Simulation summary

We ran PBEsol on HSE06 geometries on Sn on Ga's site next to a vacancy of Ga in wurtzite GaN (P63mc) (charge 0, spin 1, about Cs symmetry, nucleus: Ga with 4 N at 1.92 to 1.96 Å, 1.92 Å from the atom with the most spin, mean of 2 alike) (remark: the isotropic part lacks core polarization) and found that its gallium-69 contact hyperfine constant is -42.6 MHz and its Ga-69 dipolar hyperfine constant A<sub>dip</sub> (A∥ = A<sub>iso</sub> + 2A_dip) is 0.71 MHz. When a defect pair of sulfur at the oxygen position and a missing gallium atom (S<sub>O</sub>–v<sub>Ga</sub>) in monoclinic gallium oxide (charge 0, spin 1/2, on the Ga site with 4 O at a mean 1.84 Å and the O site with 3 Ga at a mean 1.87 Å, about C1 symmetry, nucleus: Ga with 6 O at 1.92 to 2.13 Å, 3.63 Å from the atom with the most spin) is calculated with HSE06 (remark: a lower, rearranged state exists; the isotropic part lacks core polarization), the gallium-69 contact hyperfine constant is -20.6 MHz and the Ga-69 dipolar hyperfine constant A<sub>dip</sub> (A∥ = A<sub>iso</sub> + 2A_dip) is 0.87 MHz.